First-principles data

* FePtNi2 [P4/mmm]: DFT-HSE06 net magnetic moment 1.4 μB per atom
* ZrTiZn4 [F-43m]: DFT-PBEsol net magnetic moment 0.3 μB per atom
* Sc2Mn3Sn [C2/m, #12]: DFT-HSE06 net magnetic moment 1.9 μB per atom
* Ti6WO12 [R-3, #148]: DFT-PBEsol (remark: doubtful: two programs disagree under PBEsol) net magnetic moment 0.3 μB per atom